First-principles data

crystal & system & method & remark & relative IS energy (reference: neutral dangling bond alone + H2 gas + hole at Ev of In0.5Ga0.5As) [eV] \\
\hline
a Ga dangling bond (backed by three As) near the interface of Al2O3 on In0.5Ga0.5As(110) & 1.2 Å into the In0.5Ga0.5As from interface 1, the upper (110) face of In0.5Ga0.5As against Al2O3, total charge +1, reaction: Ga-H + H in a bond of the channel → bare Ga + H2 & HSE & one path at one site in one model; the bonds that change differ from those named; the reactants have a lower arrangement; not checked against measurements & -0.31 \\